First-principles data

HSE06 run on CoNiInSb(100) surface (P21, #4), 9.7-Å-thick slab finished: electronic density of states near the Fermi level (within about 0.2 eV) = 0.387 states/eV per atom
PBEsol run on SrCa2Zn2Ga2 (R-3m), (11-20) surface, 6.7 Å film finished: electronic density of states near the Fermi level (within about 0.2 eV) = 0.874 states/eV per atom
r2SCAN run on MgSc2Fe (P4/mmm), (110) surface, 8.8 Å film finished: electronic density of states near the Fermi level (within about 0.2 eV) = 1.054 states/eV per atom
LDA run on Ta2PtPd4(100) surface (C2/m, #12), 8.9-Å-thick slab finished: electronic density of states near the Fermi level (within about 0.2 eV) = 0.695 states/eV per atom